Calculated properties

Al$_6$Ni$_5$ (#71) was studied in r2SCAN, where its magnetic moment per atom equals 0.00 μB/atom. PbTe$_5$O$_{11}$ (#15) was studied in HSE06, where its magnetic moment per atom equals 0.00 μB/atom. Within r2SCAN+rVV10, YPtCu (Imm2) is found to have a magnetic moment per atom of 0.00 μB/atom. Within r2SCAN, Ru$_5$Hf$_4$Dy (#166) (remark: 4f moments left out) is found to have a magnetic moment per atom of 0.00 μB/atom. Within r2SCAN, β-elemental tantalum (#136) is found to have a magnetic moment per atom of 0.00 μB/atom. Sn$_4$PtCa$_7$Se$_{16}$ (#2) was studied in HSEsol, where its magnetic moment per atom equals 0.00 μB/atom. Bi$_2$CaTe$_4$ (#166) was studied in r2SCAN, where its magnetic moment per atom equals 0.00 μB/atom. Gd$_2$AsO$_5$ (#85) was studied in r2SCAN (remark: the magnetic order is undecided), where its magnetic moment per atom equals 0.00 μB/atom. Within r2SCAN+rVV10, AgAsIn$_2$Te$_2$ (I$\bar{4}$m2) is found to have a magnetic moment per atom of 0.00 μB/atom. Zn$_8$Cd$_3$MgTe$_{12}$ (#1) was studied in HSEsol, where its magnetic moment per atom equals 0.00 μB/atom. Within r2SCAN+rVV10, PbCd$_3$Ca$_4$ (#229) is found to have a magnetic moment per atom of 0.00 μB/atom. Ag4TeS5 (I4/m) was studied in r2SCAN+rVV10, where its magnetic moment per atom equals 0.00 μB/atom. Within r2SCAN, CaSiAsP (#24) is found to have a magnetic moment per atom of 0.00 μB/atom. Heusler GaNi$_2$Sc was studied in r2SCAN+rVV10, where its magnetic moment per atom equals 0.00 μB/atom. Within r2SCAN, LiRuIn2 (Fm-3m) is found to have a magnetic moment per atom of 0.00 μB/atom. Within HSE06, CuZn2AlS4 (I-4) is found to have a magnetic moment per atom of 0.00 μB/atom.